Simulation summary

Crystal  Symmetry  Case  Functional  Remark  Substitutional energy [eV]
Ba2GeAs2  P21/c  In substituting for Ge, 1 in 8  N12  doubtful: it includes the strain energy of another functional's geometry  0.68
SnGe5  P6_3mc  substitutional P on the Ge site (site 4 of 5), 1-in-40 replacement  MACE-MPA-0 (machine-learned potential)  -  0.16
Ga8N5P3  P3m1  substitutional Se on the N site (site 1 of 5), 1-in-15 replacement  LDA  doubtful: it includes the strain energy of another functional's geometry  1.11
SrLaY2Co  P2/m  Zr substituting for La, 1 in 6  PET-MAD-S 1.6 (machine-learned potential)  -  0.52